DFT results

compound	space group	system	theory	remark	result
In-Ga-Zn oxide (amorphous, 1:2:1 metal atomic ratio)	-	Zn atom (bonded to 5 O; to 4 O without the defect; 2.61 Å from the defect) at interstitial H (charge -1; as a hydroxyl; nearest metals In at 2.5 Å, Zn at 2.6 Å, In at 2.7 Å, In at 2.7 Å and Zn at 2.8 Å)	HSE06 on r2SCAN geometries	such values missed their lab check; a learned potential made the glass; it may ionize in a larger cell; metals trap two of the electrons, and in HSE06 such forms are almost never as stable as charge +1; includes a lasting rearrangement of the glass; the sign means little, as η is near 1	quadrupole coupling C_Q of ⁶⁷Zn -15.9 MHz
amorphous In-Ga-O with In:Ga = 1:1	-	O atom (bonded to 1 In and 2 Ga at 1.84 to 2.19 Å), sample 8, generated by quenching, no defect introduced	HSE06 on r2SCAN geometries	such values missed their lab check; a learned potential made the glass	quadrupole coupling C_Q of ¹⁷O 3.62 MHz
an N vacancy near the interface of SiO2 on the polar faces of Al0.25Ga0.75N	-	3.9 Å into the Al0.25Ga0.75N from interface 1, the metal face, (0001), of Al0.25Ga0.75N against SiO2, at a site bonded to 2 Al + 2 Ga	HSE06 hybrid DFT	one site in one model	net spin moment (charge state +3) 0.00 μB; shortest distance across the vacancy, Al-Ga (charge state +3) 3.88 Å
Ru	P6_3/mmc, No. 194	ordered alloy formed by replacing 1 out of every 16 Ru atoms with Sn, electrically neutral P-6m2 cell of Ru15Sn, tensile test along [0001], fully relaxed apart from the imposed strain	r2SCAN meta-GGA	run without spin, though a magnetic state lies lower at the highest stress	distance between the Ru-Ru neighbours that the load stretches most (at 10% tensile strain) 2.886 Å; distance between the Ru-Ru neighbours that the load stretches most (at 11.2% tensile strain) 2.955 Å; distance between the Ru-Ru neighbours that the load stretches most (at 12.5% tensile strain) 3.010 Å; distance between the Ru-Ru neighbours that the load stretches most (at 15% tensile strain) 3.106 Å; distance between the Ru-Ru neighbours that the load stretches most (at 17.5% tensile strain) 3.192 Å
amorphous Ga-Zn oxide (Ga:Zn = 1:5)	-	Zn atom (bonded to 4 O; 3.30 Å from the defect) (the higher in shift of 2 such) at an O vacancy holding one H (charge -1; as H on metal; the missing O was bonded to 1 Ga and 3 Zn; nearest metals Ga at 1.6 Å, Zn at 1.7 Å, Zn at 2.1 Å, Zn at 2.2 Å and Zn at 3.0 Å)	r2SCAN meta-GGA	not checked against measurements; a learned potential made the glass; it may ionize in a larger cell; metals trap two of the electrons, and in HSE06 such forms are almost never as stable as charge +1; without the cell's charged background, about 0.2 eV higher per unit of positive charge; with the core hole its sign may differ	initial-state Zn 1s binding-energy shift (relative to its element's mean in the defect-free film) 0.03 eV; initial-state Zn 1s binding-energy shift (relative to the same atom without the defect) -0.05 eV
hydroxylated α-cristobalite SiO2(101) (single silanols, 4.9 OH/nm²)	-	band of the bend of OH bonded to Si (mixed with the Si-O stretch of O bonded to Mg and Si; one mode per cell) at the reacting site after the step O-SiMe3* + MgCp2 → O-Mg(C5H5)* + Si(C5H5)Me3 (earlier: SiMe3(NMe2) binds at O-H and loses NMe2 as HNMe2), 1.6 nm² surface cell	GGA-PBEsol	such values missed their lab check in r2SCAN+rVV10; the product may have lower forms	harmonic wavenumber 1061 cm-1
MFM capacitor at V = 0 (film: Pca21 Hf0.5Zr0.5O2 (001), both electrodes: Mo (110))	-	8 cation planes thick, ordered alloy, bcc Mo strained to fit the film, abrupt single-domain model, polarization counted from cubic fluorite, with Pt in place of the metal of the electrode's first plane at its top interface, polarized toward the top interface, at the interface that the polarization points away from	r2SCAN+rVV10	not checked against measurements; an electrode reconstructed	distance from the film's outermost cations to the electrode's first plane 2.83 Å; buckling of the electrode's first plane 0.25 Å; Bader charge of the nearer half of the electrode 3.51 e/nm²; mean Bader charge of the film's outermost O -1.24 e; greatest height of the film's O beyond its outermost cations 1.51 Å
Os2Al3	I4/mmm, No. 139	suspended 0.99 nm diameter [110]-oriented nanowire, 25 atoms per unit cell, composition Al15Os10, T = 300 K, transport along the wire axis	PBEsol on rescaled r2SCAN geometries	not checked against measurements; partly reconstructed from the ideal cut; functionals differ widely on its moments	ballistic conductance 3.59 G₀; ballistic conductance per cross-sectional area 0.358 ×10¹⁵ S/m²; ratio to the bulk's ballistic conductance per area 0.619; ratio to the bulk's conductivity (at the same constant relaxation time) 0.231
amorphous InGaZnO4 of low density (5.24 g/cm³)	-	In atom (bonded to 5 O; 3.73 Å from the defect) at interstitial H (charge +1; as a hydroxyl; nearest metals Zn at 2.4 Å, Zn at 2.4 Å, Zn at 2.7 Å, In at 2.8 Å and Ga at 2.9 Å)	LAK on r2SCAN geometries	such values missed their lab check, which had only other elements; a learned potential made the glass; includes a lasting rearrangement of the glass; the sign means little, as η is near 1	quadrupole coupling C_Q of ¹¹⁵In 222 MHz
wurtzite InN	-	Nb_In	r2SCAN with HSE06 band edges	a further charge may be stable; this method missed its lab check	highest stable charge 2 e; lowest stable charge 0.00 e
monoclinic ZrO2	-	Sr_Zr, spin state with total moment 2 μB for defect charge +2 and 1 μB for defect charge +1, metastable form of the defect at charge +1	DD-r2SCAN	the same atoms are lower as another defect	mass-weighted displacement ΔQ between the charge states (+2/+1) 2.77 amu^½ Å; largest displacement of an atom between the charge states (+2/+1) 0.17 Å
O-transfer channel of the gas-phase RhH(PF3)3 + N2O reaction leading to RhH(O)(PF3)3 + N2	-	-	ωB97X-D3(BJ)	-	activation entropy at 298 K and 1 bar (from separated reactants, singlet path) -130.1 J/(mol K); zero-point contribution to the activation enthalpy (from separated reactants, singlet path) -8.0 kJ/mol